First-principles data

We ran r2SCAN on an O atom (bonded to 2 Ga and 1 Zn; 2.48 Å from the defect) at interstitial H (charge -1; as H on metal; nearest metals Ga at 1.5 Å, Zn at 2.1 Å, Ga at 2.7 Å, Zn at 2.9 Å and Ga at 3.1 Å) in amorphous Ga-Zn oxide (Ga:Zn = 1:1) (remark: such values missed their lab check; a learned potential made the glass; usually not the lowest form at this charge; includes a lasting rearrangement of the glass) and found that its ¹⁷O quadrupole coupling constant (C_Q) is 5.18 MHz and its quadrupole asymmetry parameter η is 0.61.
When an O atom (bonded to 1 In, 1 Ga and 1 Zn; 3.18 Å from the defect) at interstitial H (charge -1; as H on metal; nearest metals Ga at 1.7 Å, Zn at 1.7 Å, Ga at 2.5 Å, In at 3.5 Å and In at 3.6 Å) in amorphous In-Ga-Zn-O (In:Ga:Zn = 2:3:1) is calculated with HSE06 on r2SCAN geometries (remark: such values missed their lab check; a learned potential made the glass; usually not the lowest form at this charge; includes a lasting rearrangement of the glass), the ¹⁷O quadrupole coupling constant (C_Q) is 5.44 MHz.